[DFT (PBE)] MoNi (space group P2/m), at the lattice parameters of NiFe: D(E) averaged from about 0.2 eV below to about 0.2 eV above E_F = 0.740 states/eV per atom
[r2SCAN meta-GGA] RuCoNiSi6 (space group P3m1), +2.25% shear strain between [11-20] and [0001]: D(E) averaged from about 0.2 eV below to about 0.2 eV above E_F = 0.327 states/eV per atom
[DFT (PBEsol)] Zn3CdSO3 (space group Pm), +1.5% (001) biaxial strain: lowest q = 0 optical phonon frequency ν_opt (minus sign if imaginary) = 40.61 cm^-1
[DFT (PBEsol)] VTaO4 (space group I-4m2), spins ferromagnetic: formation energy per atom = -2.64 eV atom⁻¹
[SevenNet-l3i5+D3(BJ) (machine-learned potential)] Cd5LiO3F5 (space group R3m), +0.5% (0001) biaxial strain: ΔE vs. the undeformed cell = 0.254 meV/atom, direction-averaged in-plane stress σ_ip (positive for tension) = 0.530 GPa
[DFT (PBEsol)] ScSbSeTe2, nanosheet (remark: doubtful): EA = 4.67 eV
[DFT (PBEsol)] MnK6O4 (space group P6_3mc): formation energy per atom = -1.19 eV atom⁻¹
[r2SCAN meta-GGA] ZnBe2Br6 (space group C222): formation energy per atom = -1.09 eV atom⁻¹
[DFT (PBEsol)] AuCo2BiO4 (space group C2/m): shortest Bi–neighbor distance in the first coordination shell = 2.343 Å, distance from Bi to its farthest first-shell neighbor = 2.343 Å
[DFT (PBEsol)] Co4Ir2NbW (space group Amm2): density = 14.85 g/cm³, average nearest-neighbor distance ⟨d_NN⟩ = 2.541 Å, lattice constant a = 4.170 Å, b = 5.290 Å, cell parameter along the c axis = 9.096 Å, mean distance d_avg of the 12 nearest atoms from the Nb site = 2.624 Å
[DFT (PBE)] WMoS2Se2, sheet, +1.6% uniaxial strain along a shortest lattice vector: in-plane strain perpendicular to the loading direction = -0.356 %
[DFT (PBEsol)] Co2NBr (space group P3m1) (remark: doubtful): lattice constant a = 3.216 Å, cell parameter along the c axis = 6.030 Å, density = 6.512 g/cm³, average nearest-neighbor distance ⟨d_NN⟩ = 1.964 Å
[PET-MAD-S 1.6 (machine-learned potential)] MoHf3N4 (space group Pmn2_1), uniaxially strained by +1.6% along [001]: ΔE vs. the undeformed cell = 3.922 meV/atom, uniaxial stress (+ tensile, − compressive) = 7.029 GPa
[PET-OMat-S (machine-learned potential)] Cd3SSeTe (space group P3m1), +3% biaxial strain in the (0001) plane: lowest q = 0 optical phonon frequency ν_opt (minus sign if imaginary) = 28.87 cm^-1
[rVV10] simple cubic germanium: calculated band gap = 0.00 eV
[SevenNet-0 (machine-learned potential)] Al2YScO6 (space group R3) (remark: without LO-TO splitting): highest phonon wavenumber at q = 0 (without LO–TO splitting) = 720 cm^-1